First-principles data

| Compound | Space group | Case | Functional | Remark | Vacuum work function [eV] | experimental value |
|---|---|---|---|---|---|---|
| Nb1 O8 Ta1 V2(0 1 0) surface | Immm | 9.8 Å thick | HSE | doubtful: the run may have ended in a false, metastable or unconverged electronic or spin state | 4.79 | - |
| MgW4Ir5 | P4/mmm | (110) surface, 3.9 Å film | HISS | - | 4.65 | - |
| CrNi5 | P4/mmm | (110) surface, 5.2 Å film | r²SCAN | doubtful | 4.84 | - |
| NbPd4 | I4/m | (100) surface, 6.2 Å film | r²SCAN | - | 4.43 | - |
| Mo1 W2 | - | slab model of the (101) surface, approximately 12 Å thick, {310} in cubic notation, with tantalum replacing the outermost tungsten | MGGAC | - | 3.96 | - |
| Al2 Au1 Zr1(1 0 0) surface | Cmcm | 10.2 Å thick | GGA-PBEsol | - | 4.42 | - |
| Au1 Bi1 In1(10-10) surface | P63mc | 7.8 Å thick | HSE | doubtful | 4.08 | - |
| Pt2 Sc1 Y1(1 1 0) surface | Fm-3m | 7.1 Å thick | HSE | - | 3.49 | - |
| MgAu2AgAl2 | P-3m1 | (10-10) surface, 3.9 Å film | GGA-PBEsol | doubtful | 4.15 | - |
| Cu3 Ge1(3 1 1) surface | Pm-3m | 5.5 Å thick | GGA-PBEsol | - | 4.54 | Cu3 Ge1 (Pmmn): work function = 4.47 eV (epitaxial film on sapphire, average value, Kelvin probe force microscopy) |
| Pt3GeBi5 | - | (10-10) film, about 11 Å thick (on the ordered crystal's own axes), with Sb for the outermost Bi | HISS+SOC | doubtful: this k-mesh is coarse for a metal | 4.80 | - |
| HfPt2Au | - | (110) film, about 12 Å thick, with Pd for the outermost Au | HSE | - | 4.39 | - |
| In3 Mg2 Pd2(1 0 0) surface | C2/m | 4.6 Å thick | r²SCAN | - | 3.91 | - |
| P3 Y2 Zr1(1 0 0) surface | I4/mmm | 7.7 Å thick | HSEsol+SOC | - | 3.65 | - |
| Cr1 Ir5(10-10) surface | P-62m | 8.1 Å thick | HSE | doubtful | 4.80 | - |
| Al1 Ti2 W1(1 1 0) surface | Fm-3m | 11.1 Å thick | AM05 | - | 4.06 | - |